Calculated properties

When the In4AsP3(100) surface (P-43m, no. 215) (a half layer of P termination above 2 In, from the bulk band edges) is calculated with r2SCAN+rVV10, the valence band maximum below the vacuum level is 5.4 eV. We ran HSE06 hybrid DFT on the vanadium monoxide(010) surface (Pmmn, no. 59) (VO termination above VO, from the bulk band edges) and found that its valence band maximum below the vacuum level is 2.5 eV. We ran r2SCAN+rVV10 on the (110) surface of Rb2HgSnTe4 (I-42m) (ending in half a plane of Rb over Te, from the bulk band edges) and found that its valence band maximum below the vacuum level is 3.4 eV. When the ScCrN2(10-14) surface (R-3m, no. 166) (ScCrN2 termination above ScCrN2, from the bulk band edges) is calculated with r2SCAN meta-GGA, the valence band maximum below the vacuum level is 3.7 eV.